According to PBEsol, Bi2O2Se (I4/mmm) (+3% biaxial strain in the (110) plane) (remark: without LO-TO splitting) has a highest-frequency Γ mode without LO–TO splitting of 446 cm-1.